With DFT (LDA), we obtain for Bi2Ge2O7 (No. 12) (P = 12 GPa) an average volume per atom of 11.8 A^3/atom.
With DFT (LDA), we obtain for SrPtGe3 (Fmm2) an average volume per atom of 19.9 A^3/atom.
With hybrid DFT (HSE06), we obtain for NaCaCdP (No. 216) an average volume per atom of 23.4 A^3/atom.
Calculations on SrAuP (No. 187) with BEEF-vdW yield an average volume per atom of 24.0 A^3/atom.
Calculations on RuIr3 (No. 139) with r²SCAN+SOC yield an average volume per atom of 14.0 A^3/atom.
With MACE-MPA-0 (machine-learned potential), we obtain for Ca2ScO3 (No. 71) an average volume per atom of 13.5 A^3/atom.
With DFT (r2SCAN), we obtain for La3SnP4 (Pm-3m) an average volume per atom of 26.9 A^3/atom.
With DFT (r2SCAN), we obtain for LaCo3Pd2 (No. 65) (uniaxial strain ε = -3% along [010]) an average volume per atom of 16.2 A^3/atom.
With vdW-DF3-opt2, we obtain for BaAuSi (P63/mmc) an average volume per atom of 26.9 A^3/atom.
Calculations on Zr3ScAu4 (No. 107) with MACE-MPA-0 (machine-learned potential) yield an average volume per atom of 19.9 A^3/atom.
With GFN1-xTB (tight binding), we obtain for TiSi3C4 (No. 38) (+2% biaxial strain parallel to (001)) an average volume per atom of 11.5 A^3/atom.
Calculations on Sr6PtAg (No. 38) with DFT (r2SCAN) yield an average volume per atom of 40.6 A^3/atom.
Calculations on SrPdAs (No. 194) with DFT (PBEsol) yield an average volume per atom of 23.1 A^3/atom.
Calculations on Zr3Nb5Pd2 (No. 38) with DFT (PBEsol) yield an average volume per atom of 18.0 A^3/atom.
With WC, we obtain for SnTe3 (No. 123) an average volume per atom of 31.1 A^3/atom.
With DFT (r2SCAN), we obtain for InGa3AsSb3 (No. 160) (-3% biaxial strain parallel to (0001)) an average volume per atom of 27.6 A^3/atom.
Calculations on YMoN3 (No. 40) with SCAN+rVV10 yield an average volume per atom of 14.5 A^3/atom.
With PET-OMat-S (machine-learned potential), we obtain for Gd2B (No. 166) an average volume per atom of 26.1 A^3/atom.
Calculations on InAl3Sb4 (No. 25) (uniaxial strain ε = +1.6% along [100]) with r²SCAN+D4 yield an average volume per atom of 30.7 A^3/atom.
With WC, we obtain for Ba2ZrPbO6 (No. 225) (uniaxial strain ε = -0.5% along [111]) an average volume per atom of 15.0 A^3/atom.
Calculations on Ba3SrSSe3 (Pmmm) with r²SCAN+D3(BJ)-ATM yield an average volume per atom of 33.9 A^3/atom.
Calculations on BSiAsN4 (No. 146) with hybrid DFT (HSE06) yield an average volume per atom of 12.8 A^3/atom.
With DFT (LDA), we obtain for Ga3AlP2Sb2 (Pmm2) an average volume per atom of 23.6 A^3/atom.
Calculations on Cs2LiTlCl6 (No. 225) (+1.5% biaxial strain parallel to (001)) with SevenNet-l3i5 (machine-learned potential) yield an average volume per atom of 30.2 A^3/atom.
With MACE-MPA-0 (machine-learned potential), we obtain for TiNbSi2 (No. 71) an average volume per atom of 15.2 A^3/atom.
Calculations on Sc4HfRu (P4/mmm) with PET-MAD-S 1.6 (machine-learned potential) yield an average volume per atom of 21.8 A^3/atom.
With DFT (PBEsol), we obtain for RbCs2OCl (No. 127) an average volume per atom of 33.9 A^3/atom.
Calculations on Na3Cu2AuC6 (C2/m) with DFT (PBEsol) yield an average volume per atom of 17.2 A^3/atom.
With DFT (r2SCAN), we obtain for Si4GeSn3 (No. 35) (+4.5% biaxial strain parallel to (001)) an average volume per atom of 26.8 A^3/atom.
Calculations on Zr2P2O (No. 12) with SG4 yield an average volume per atom of 18.0 A^3/atom.
With DFT (r2SCAN), we obtain for Sc2TeS (No. 160) (+2% biaxial strain parallel to (11-20)) an average volume per atom of 21.7 A^3/atom.
With PET-OMAD-S (machine-learned potential), we obtain for ZrHgSe2 (No. 166) an average volume per atom of 25.5 A^3/atom.